Calculated properties

R-3c Al2O3(0001) on Fm-3m NaBr(110)
functional: r2SCAN+rVV10 with HSE06 band edges
ΔE<sub>v</sub> (Al<sub>2</sub>O<sub>3</sub> relative to NaBr): -1.00 eV
ΔE<sub>c</sub> (Al<sub>2</sub>O<sub>3</sub> relative to NaBr): 1.86 eV

R-3m YOF(01-12) on I41/a SrZnF4(112)
functional: r2SCAN+rVV10 with HSE06 band edges
ΔE<sub>v</sub> (YOF relative to SrZnF<sub>4</sub>): 2.43 eV
ΔE<sub>c</sub> (YOF relative to SrZnF<sub>4</sub>): 1.43 eV

tetragonal MgSiAs<sub>2</sub> (001)/trigonal Te (10-10) interface
functional: r2SCAN+rVV10 with HSE06 band edges
ΔE<sub>v</sub> (MgSiAs<sub>2</sub> relative to Te): -0.81 eV
ΔE<sub>c</sub> (MgSiAs<sub>2</sub> relative to Te): 0.54 eV

L-Mg<sub>2</sub>NF (001)/tetragonal ZrO<sub>2</sub> (001) interface
functional: r2SCAN+rVV10 with HSE06 band edges
ΔE<sub>v</sub> (Mg<sub>2</sub>NF relative to ZrO<sub>2</sub>): 3.93 eV
ΔE<sub>c</sub> (Mg<sub>2</sub>NF relative to ZrO<sub>2</sub>): 1.91 eV